Simulation summary

amorphous mixed oxide of indium, gallium and zinc in the atomic proportions 1:3:2, O atom (bonded to 1 In, 1 Ga and 1 Zn; 2.53 Å from the defect) at interstitial H (charge -1; as H on metal; nearest metals Ga at 1.6 Å, Ga at 2.5 Å, Zn at 2.8 Å, Zn at 2.9 Å and Zn at 3.4 Å) / DFT-r2SCAN (remark: not checked against measurements; a learned potential made the glass; usually not the lowest form at this charge; includes a lasting rearrangement of the glass; without the cell's charged background, about 0.2 eV higher per unit of positive charge; with the core hole its sign may differ) / O 1s BE shift (initial state only) vs. mean O BE of the defect-free film: -0.28 eV / initial-state O 1s core-level binding energy shift relative to the same atom in the defect-free structure: -0.05 eV
amorphous mixed oxide of indium, gallium and zinc in the atomic proportions 3:1:1, O atom (bonded to 3 In and 1 Zn; 3.48 Å from the defect) at interstitial H (charge -1; as H on metal; nearest metals In at 1.8 Å, Ga at 1.8 Å, In at 3.1 Å, Ga at 3.1 Å and In at 3.4 Å) / DFT-r2SCAN (remark: not checked against measurements; a learned potential made the glass; usually not the lowest form at this charge; without the cell's charged background, about 0.2 eV higher per unit of positive charge; with the core hole its sign may differ) / O 1s BE shift (initial state only) vs. mean O BE of the defect-free film: -0.06 eV / initial-state O 1s core-level binding energy shift relative to the same atom in the defect-free structure: -0.05 eV
amorphous In-Ga oxide (In:Ga = 1:1), O atom (bonded to 2 In and 1 Ga; to 3 In and 1 Ga without the defect; 2.85 Å from the defect) at interstitial H (charge -1; as a hydroxyl; nearest metals Ga at 2.5 Å, In at 2.6 Å, In at 2.8 Å, In at 2.9 Å and In at 3.0 Å) / DFT-r2SCAN (remark: not checked against measurements; a learned potential made the glass; metals trap two of the electrons, and in HSE06 such forms are almost never as stable as charge +1; includes a lasting rearrangement of the glass; without the cell's charged background, about 0.2 eV higher per unit of positive charge; with the core hole its sign may differ) / O 1s BE shift (initial state only) vs. mean O BE of the defect-free film: -0.47 eV / initial-state O 1s core-level binding energy shift relative to the same atom in the defect-free structure: -0.67 eV
a-InGaZnO4, O atom (bonded to 3 Ga; 2.84 Å from the defect) at interstitial H (charge -1; as H on metal; nearest metals In at 1.9 Å, In at 1.9 Å, Ga at 2.8 Å, Ga at 2.8 Å and Zn at 3.2 Å) / DFT-r2SCAN (remark: not checked against measurements; a learned potential made the glass; usually not the lowest form at this charge; includes a lasting rearrangement of the glass; without the cell's charged background, about 0.2 eV higher per unit of positive charge; with the core hole its sign may differ) / O 1s BE shift (initial state only) vs. mean O BE of the defect-free film: 0.63 eV / initial-state O 1s core-level binding energy shift relative to the same atom in the defect-free structure: -0.11 eV
amorphous mixed oxide of indium, gallium and zinc in the atomic proportions 5:1:3, O atom (bonded to 3 In; to 3 In and 1 Ga without the defect; 3.00 Å from the defect) at an O vacancy holding two H (charge 0; as two H on metals; the missing O was bonded to 3 In and 1 Zn; nearest metals In at 1.9 Å, In at 2.5 Å, In at 2.5 Å, Zn at 2.6 Å and In at 3.6 Å) / DFT-r2SCAN (remark: not checked against measurements; a learned potential made the glass; with the core hole its sign may differ) / O 1s BE shift (initial state only) vs. mean O BE of the defect-free film: -0.48 eV / initial-state O 1s core-level binding energy shift relative to the same atom in the defect-free structure: -0.45 eV
amorphous mixed oxide of indium, gallium and zinc in the atomic proportions 1:1:2, O atom (bonded to 1 In and 2 Zn; 2.15 Å from the defect) at an O vacancy (charge +2; the missing O was bonded to 2 In and 2 Zn; nearest metals In at 2.0 Å, Zn at 2.4 Å, In at 2.5 Å, Zn at 3.2 Å and Zn at 3.3 Å) / DFT-r2SCAN (remark: not checked against measurements; a learned potential made the glass; includes a lasting rearrangement of the glass; without the cell's charged background, about 0.2 eV higher per unit of positive charge; with the core hole its sign may differ) / O 1s BE shift (initial state only) vs. mean O BE of the defect-free film: 0.38 eV / initial-state O 1s core-level binding energy shift relative to the same atom in the defect-free structure: 0.59 eV
amorphous mixed oxide of indium, gallium and zinc in the atomic proportions 1:4:1, O atom (bonded to 3 Ga; 2.63 Å from the defect) at interstitial H (charge -1; as a hydroxyl; nearest metals Ga at 2.4 Å, Zn at 2.5 Å, Zn at 2.5 Å, Ga at 2.8 Å and In at 3.0 Å) / DFT-r2SCAN (remark: not checked against measurements; a learned potential made the glass; it may ionize in a larger cell; metals trap two of the electrons, and in HSE06 such forms are almost never as stable as charge +1; without the cell's charged background, about 0.2 eV higher per unit of positive charge; with the core hole its sign may differ) / O 1s BE shift (initial state only) vs. mean O BE of the defect-free film: -0.08 eV / initial-state O 1s core-level binding energy shift relative to the same atom in the defect-free structure: 0.10 eV
amorphous mixed oxide of indium, gallium and zinc in the atomic proportions 3:1:2, O atom (bonded to 2 In and 1 Zn; to 3 In and 1 Zn without the defect; 2.41 Å from the defect) at an O vacancy (charge +2; the missing O was bonded to 3 In and 1 Zn; nearest metals Zn at 1.9 Å, In at 2.3 Å, In at 2.4 Å, In at 2.6 Å and In at 3.4 Å) / DFT-r2SCAN (remark: not checked against measurements; a learned potential made the glass; includes a lasting rearrangement of the glass; without the cell's charged background, about 0.2 eV higher per unit of positive charge; with the core hole its sign may differ) / O 1s BE shift (initial state only) vs. mean O BE of the defect-free film: -0.24 eV / initial-state O 1s core-level binding energy shift relative to the same atom in the defect-free structure: 0.32 eV
amorphous mixed oxide of indium, gallium and zinc in the atomic proportions 2:3:1, O atom (bonded to 1 In, 2 Ga and 1 Zn; to 1 In, 1 Ga and 1 Zn without the defect; 3.50 Å from the defect) at an O vacancy holding one H (charge +1; as H on metal; the missing O was bonded to 1 In, 2 Ga and 1 Zn; nearest metals Ga at 2.0 Å, Ga at 2.2 Å, Zn at 2.2 Å, In at 2.6 Å and Ga at 2.9 Å) / DFT-r2SCAN (remark: not checked against measurements; a learned potential made the glass; includes a lasting rearrangement of the glass; without the cell's charged background, about 0.2 eV higher per unit of positive charge; with the core hole its sign may differ) / O 1s BE shift (initial state only) vs. mean O BE of the defect-free film: 0.10 eV / initial-state O 1s core-level binding energy shift relative to the same atom in the defect-free structure: 0.57 eV
amorphous mixed oxide of indium, gallium and zinc in the atomic proportions 10:1:1, O atom (bonded to 2 In and 1 Ga; to 3 In and 1 Ga without the defect; 2.56 Å from the defect) at interstitial H (charge -1; as H on metal; nearest metals In at 1.8 Å, In at 1.9 Å, Ga at 3.1 Å, Ga at 3.3 Å and In at 3.3 Å) / DFT-r2SCAN (remark: not checked against measurements; a learned potential made the glass; usually not the lowest form at this charge; includes a lasting rearrangement of the glass; without the cell's charged background, about 0.2 eV higher per unit of positive charge; with the core hole its sign may differ) / O 1s BE shift (initial state only) vs. mean O BE of the defect-free film: -0.07 eV / initial-state O 1s core-level binding energy shift relative to the same atom in the defect-free structure: 0.09 eV
amorphous mixed oxide of indium, gallium and zinc in the atomic proportions 4:2:3, O atom (bonded to 3 In and 1 Zn; 3.43 Å from the defect) at an O vacancy holding one H (charge +1; as H on metal; the missing O was bonded to 2 In and 1 Zn; nearest metals In at 2.0 Å, Zn at 2.1 Å, In at 2.1 Å, Ga at 3.5 Å and In at 3.5 Å) / DFT-r2SCAN (remark: not checked against measurements; a learned potential made the glass; without the cell's charged background, about 0.2 eV higher per unit of positive charge; with the core hole its sign may differ) / O 1s BE shift (initial state only) vs. mean O BE of the defect-free film: 0.10 eV / initial-state O 1s core-level binding energy shift relative to the same atom in the defect-free structure: 0.08 eV
amorphous InZnO_x (In/Zn = 1/1), O atom (bonded to 4 In; 2.57 Å from the defect) at an O vacancy holding two H (charge 0; as two H on metals; the missing O was bonded to 4 In; nearest metals In at 2.1 Å, In at 2.1 Å, In at 2.3 Å, In at 2.5 Å and In at 3.5 Å) / DFT-r2SCAN (remark: not checked against measurements; a learned potential made the glass; includes a lasting rearrangement of the glass; with the core hole its sign may differ) / O 1s BE shift (initial state only) vs. mean O BE of the defect-free film: 0.06 eV / initial-state O 1s core-level binding energy shift relative to the same atom in the defect-free structure: 0.10 eV
amorphous GaZnO_x (Ga/Zn = 1/5), O atom (bonded to 4 Zn; 3.01 Å from the defect) at an O vacancy (charge 0; the missing O was bonded to 1 Ga and 3 Zn; nearest metals Zn at 1.3 Å, Zn at 1.6 Å, Zn at 1.8 Å, Ga at 2.3 Å and Zn at 3.3 Å) / DFT-r2SCAN (remark: not checked against measurements; a learned potential made the glass; with the core hole its sign may differ) / O 1s BE shift (initial state only) vs. mean O BE of the defect-free film: 0.32 eV / initial-state O 1s core-level binding energy shift relative to the same atom in the defect-free structure: 0.00 eV
amorphous In-Ga-Zn oxide (In:Ga:Zn = 1:3:6), O atom (bonded to 1 In, 1 Ga and 2 Zn; 3.13 Å from the defect) at interstitial H (charge -1; as a hydroxyl; nearest metals Zn at 2.5 Å, Zn at 2.6 Å, Zn at 2.7 Å, Ga at 2.8 Å and Ga at 2.8 Å) / DFT-r2SCAN (remark: not checked against measurements; a learned potential made the glass; metals trap two of the electrons, and in HSE06 such forms are almost never as stable as charge +1; without the cell's charged background, about 0.2 eV higher per unit of positive charge; with the core hole its sign may differ) / O 1s BE shift (initial state only) vs. mean O BE of the defect-free film: -0.26 eV / initial-state O 1s core-level binding energy shift relative to the same atom in the defect-free structure: -0.25 eV
amorphous mixed oxide of indium, gallium and zinc in the atomic proportions 2:1:3, O atom (bonded to 3 In and 1 Ga; 3.50 Å from the defect) at interstitial H (charge -1; as a hydroxyl; nearest metals Zn at 2.4 Å, Ga at 2.5 Å, In at 2.7 Å, In at 2.7 Å and In at 2.7 Å) / DFT-r2SCAN (remark: not checked against measurements; a learned potential made the glass; metals trap two of the electrons, and in HSE06 such forms are almost never as stable as charge +1; includes a lasting rearrangement of the glass; without the cell's charged background, about 0.2 eV higher per unit of positive charge; with the core hole its sign may differ) / O 1s BE shift (initial state only) vs. mean O BE of the defect-free film: 0.42 eV / initial-state O 1s core-level binding energy shift relative to the same atom in the defect-free structure: -0.06 eV
amorphous InGaO_x (In/Ga = 3/1), O atom (bonded to 2 In and 1 Ga; 2.78 Å from the defect) at interstitial H (charge -1; as a hydroxyl; nearest metals In at 2.6 Å, In at 2.6 Å, In at 3.2 Å, Ga at 3.2 Å and In at 3.3 Å) / DFT-r2SCAN (remark: not checked against measurements; a learned potential made the glass; it may ionize in a larger cell; metals trap two of the electrons, and in HSE06 such forms are almost never as stable as charge +1; without the cell's charged background, about 0.2 eV higher per unit of positive charge; with the core hole its sign may differ) / O 1s BE shift (initial state only) vs. mean O BE of the defect-free film: -0.01 eV / initial-state O 1s core-level binding energy shift relative to the same atom in the defect-free structure: 0.16 eV
amorphous mixed oxide of indium, gallium and zinc in the atomic proportions 4:1:1, O atom (bonded to 4 In; 2.82 Å from the defect) at an O vacancy holding two H (charge 0; as two H on metals; the missing O was bonded to 3 In and 1 Zn; nearest metals In at 2.1 Å, In at 2.1 Å, In at 2.1 Å, In at 3.3 Å and In at 3.8 Å) / DFT-r2SCAN (remark: not checked against measurements; a learned potential made the glass; includes a lasting rearrangement of the glass; with the core hole its sign may differ) / O 1s BE shift (initial state only) vs. mean O BE of the defect-free film: -0.36 eV / initial-state O 1s core-level binding energy shift relative to the same atom in the defect-free structure: -0.04 eV
amorphous mixed oxide of indium, gallium and zinc in the atomic proportions 1:2:1, O atom (bonded to 2 In, 1 Ga and 1 Zn; 3.40 Å from the defect) at interstitial H (charge -1; as a hydroxyl; nearest metals Ga at 2.3 Å, In at 2.5 Å, Ga at 2.6 Å, In at 2.8 Å and Ga at 2.9 Å) / DFT-r2SCAN (remark: not checked against measurements; a learned potential made the glass; it may ionize in a larger cell; metals trap two of the electrons, and in HSE06 such forms are almost never as stable as charge +1; includes a lasting rearrangement of the glass; without the cell's charged background, about 0.2 eV higher per unit of positive charge; with the core hole its sign may differ) / O 1s BE shift (initial state only) vs. mean O BE of the defect-free film: 0.51 eV / initial-state O 1s core-level binding energy shift relative to the same atom in the defect-free structure: -0.07 eV
amorphous In-Zn oxide (In:Zn = 1:5), O atom (bonded to 1 In and 3 Zn; 3.73 Å from the defect) at interstitial H (charge +1; as a hydroxyl; nearest metals Zn at 2.3 Å, Zn at 2.4 Å, Zn at 2.4 Å, Zn at 2.5 Å and Zn at 2.9 Å) / DFT-r2SCAN (remark: not checked against measurements; a learned potential made the glass; includes a lasting rearrangement of the glass; without the cell's charged background, about 0.2 eV higher per unit of positive charge; with the core hole its sign may differ) / O 1s BE shift (initial state only) vs. mean O BE of the defect-free film: -0.37 eV / initial-state O 1s core-level binding energy shift relative to the same atom in the defect-free structure: -0.26 eV
amorphous In2O3, O atom (bonded to 4 In; 3.49 Å from the defect) (the lower in shift of 2 such) at interstitial H (charge +1; as a hydroxyl; nearest metals In at 2.4 Å, In at 2.4 Å, In at 2.8 Å, In at 2.9 Å and In at 3.3 Å) / DFT-r2SCAN (remark: not checked against measurements; a learned potential made the glass; without the cell's charged background, about 0.2 eV higher per unit of positive charge; with the core hole its sign may differ) / O 1s BE shift (initial state only) vs. mean O BE of the defect-free film: -0.10 eV / initial-state O 1s core-level binding energy shift relative to the same atom in the defect-free structure: 0.08 eV
amorphous Ga-Zn oxide (Ga:Zn = 2:1), O atom (bonded to 3 Ga; 2.22 Å from the defect) at an O vacancy holding one H (charge -1; as H on metal; the missing O was bonded to 3 Ga; nearest metals Ga at 1.4 Å, Ga at 1.6 Å, Ga at 2.2 Å, Ga at 3.4 Å and Zn at 3.4 Å) / DFT-r2SCAN (remark: not checked against measurements; a learned potential made the glass; metals trap two of the electrons, and in HSE06 such forms are almost never as stable as charge +1; without the cell's charged background, about 0.2 eV higher per unit of positive charge; with the core hole its sign may differ) / O 1s BE shift (initial state only) vs. mean O BE of the defect-free film: 0.30 eV / initial-state O 1s core-level binding energy shift relative to the same atom in the defect-free structure: -0.34 eV
amorphous mixed oxide of indium, gallium and zinc in the atomic proportions 5:1:6, O atom (bonded to 2 In and 2 Zn; 3.16 Å from the defect) at an O vacancy (charge +2; the missing O was bonded to 3 In and 1 Zn; nearest metals In at 2.4 Å, In at 2.5 Å, Zn at 2.7 Å, In at 2.9 Å and Zn at 3.1 Å) / DFT-r2SCAN (remark: not checked against measurements; a learned potential made the glass; without the cell's charged background, about 0.2 eV higher per unit of positive charge; with the core hole its sign may differ) / O 1s BE shift (initial state only) vs. mean O BE of the defect-free film: 0.35 eV / initial-state O 1s core-level binding energy shift relative to the same atom in the defect-free structure: 0.28 eV
amorphous mixed oxide of indium, gallium and zinc in the atomic proportions 1:1:4, O atom (bonded to 1 Ga and 2 Zn; to 1 In, 1 Ga and 2 Zn without the defect; 2.67 Å from the defect) at an O vacancy holding one H (charge +1; as H on metal; the missing O was bonded to 1 In, 1 Ga and 1 Zn; nearest metals In at 1.8 Å, Zn at 2.5 Å, Ga at 2.6 Å, In at 3.2 Å and Zn at 3.4 Å) / DFT-r2SCAN (remark: not checked against measurements; a learned potential made the glass; without the cell's charged background, about 0.2 eV higher per unit of positive charge; with the core hole its sign may differ) / O 1s BE shift (initial state only) vs. mean O BE of the defect-free film: -0.22 eV / initial-state O 1s core-level binding energy shift relative to the same atom in the defect-free structure: -0.20 eV
a-Ga2O3, O atom (of a hydroxyl; neighbours Ga at 1.88 Å (which has 4 O), Ga at 1.99 Å (5 O); H at 0.983 Å; 0.98 Å from the defect) at interstitial H (charge +1; as a hydroxyl; nearest metals Ga at 2.4 Å, Ga at 2.5 Å, Ga at 2.7 Å, Ga at 3.1 Å and Ga at 3.3 Å) / DFT-r2SCAN (remark: not checked against measurements; a learned potential made the glass; includes a lasting rearrangement of the glass; without the cell's charged background, about 0.2 eV higher per unit of positive charge; with the core hole its sign may differ) / O 1s BE shift (initial state only) vs. mean O BE of the defect-free film: 0.69 eV / initial-state O 1s core-level binding energy shift relative to the same atom in the defect-free structure: 0.95 eV